DFT results

## Ti3Ir3SiGe2 (P-62m)
PET-MAD-S 1.6 (machine-learned potential) results
Hill shear modulus: 83.14 GPa
E_VRH: 215.9 GPa
elastic constant C11: 311.1 GPa
elastic constant C12: 109.8 GPa
elastic constant C13: 127.0 GPa
elastic constant C33: 258.1 GPa

## Pd2Cu7 (P-31m), (11-20) surface, 9.0 Å film
PBEsol results
γ_surf: 1.83 J m-2

## Sc3AlO6 (C2/m), Y substituting for Sc (5-fold site), 1 in 12
HSE06 results
theoretical largest Eg near the Fermi energy: 5.096 eV
theoretical E_LUMO − E_HOMO: 5.096 eV

## hexagonal Ti5 Zr1 (10-10) surface (P-62m, No. 189), 17.7 Å thin film
r²SCAN results
DOS within ~0.2 eV of EF: 1.115 states/eV per atom

## rhombohedral Cd1 S1 (11-20) surface (R3m, No. 160), 4.1 Å thin film
r²SCAN results
electron affinity χ: 3.67 eV
measured: Cd1 S1 (P63mc): electron affinity 4.5 eV (approximate value)

## trigonal Ga1 In1 Se1 Te1 (P3m1, No. 156), neutral Ga antisite on the In site (Ga_In) (site 3 of 3), 36 atoms per supercell, pure elements as reference
rVV10 results
E_form: -0.09 eV

## full-Heusler MnCo2Al, Zn dopant on a Mn site (Zn_Mn), on 1 of 8 sublattice sites
TM results
remark: doubtful: it includes the strain energy of another functional's geometry
ΔE_sub: 1.02 eV

## monoclinic Ga2 S1 Se1 (Cm, No. 8)
HSE06+D3 results
theoretical bandgap: 2.45 eV

## monoclinic B7 N4 P3 (Cm, No. 8)
rVV10 results
volume: 12.1 A^3/atom

## monoclinic Ir4 La4 Pd1 Zn3 (P2/m, No. 10)
r²SCAN results
DOS within ~0.4 eV of EF: 0.562 states/eV per atom
Hill shear modulus: 35.03 GPa
E_VRH: 96.11 GPa
mixing energy relative to LaIrPd and LaIrZn in the Imma structure: -32.84 meV atom⁻¹
ν (Hill average): 0.372
polycrystalline longitudinal elastic wave velocity vl: 3.827 km s⁻¹

## monoclinic Ca2 Ge2 Pt1 (C2/m, No. 12), neutral Ca vacancy (V_Ca) (11-fold site), 30 atoms per supercell, pure elements as reference
r²SCAN results
E_form: 3.32 eV

## tetragonal Co2 Fe5 Ni1 Pd2 (P4/mmm, No. 123), Cr dopant on a Fe site (Cr_Fe) (next to 4 Co, 4 Fe and 4 Pd), doped with 20% chromium
AM05 results
DOS within ~0.4 eV of EF: 1.032 states/eV per atom
electron spin polarization in an energy window around EF: -32.71 %
total spin moment ms of the cell: 14.19 Bohr magnetons
largest atomic spin magnetic moment: 2.729 Bohr magnetons

## orthorhombic Al1 In1 N2 (010) surface (Pna21, No. 33), 16.6 Å thin film
HSE06 results
theoretical lowest direct band-gap energy E_dir: 2.551 eV
measured: Al0.5In0.5N (alloy, wurtzite, P63mc): optical gap 2.56 eV (film, sputtered on sapphire, degenerate n-type 10^20-10^21 cm-3, Burstein-Moss shifted)

## Cd5HgTe6 (R3), neutral Te vacancy (site 3 of 4), 24-atom cell, from the pure elements
PBEsol+D3(BJ) results
remark: doubtful: it includes the strain energy of another functional's geometry
E_form: 2.53 eV

## orthorhombic Co1 Mo1 Rh1 Ta1 (Fmmm, No. 69)
HSE06 results
bulk elastic modulus: 270 GPa

## CdI2-type HfSe2, Sb dopant on a Hf site (Sb_Hf), on 1 of 9 sublattice sites
HSE06+D3(BJ) results
remark: doubtful: it includes the strain energy of another functional's geometry
ΔE_sub: 4.54 eV